DFT results

| Compound | Symmetry | System | Method | Magnetic moment [Bohr magnetons per atom] |
|---|---|---|---|---|
| BaCoSi | P4/nmm | (100) surface, 5.8 Å film | DFT-PBEsol | 0.0 |
| Mn3Zn2Ga2 | C2/m | - | DFT-PBEsol | 1.1 |